compound  space group  method  N(E) within ~0.4 eV of EF [states/eV per atom]  mixing energy relative to V and Ta in the Im-3m structure [meV per atom]
TaV3  Fm-3m  DFT (PBE)  1.610  44.93